Calculated properties

1. silicon-I, substitutional Zn, charge 0, spin 1, about C3v symmetry, nucleus: Si with 3 Si at 2.33 to 2.35 Å and 1 Zn at 2.45 Å, 2.45 Å from the atom with the most spin, mean of 3 alike: r2SCAN on HSE06 geometries (remark: the ground state is unsure; sensitive to the k-mesh; the isotropic part lacks core polarization) isotropic ²⁹Si hyperfine coupling a -38.7 MHz, axial ²⁹Si hyperfine coupling b (A∥ = a + 2b) -12.6 MHz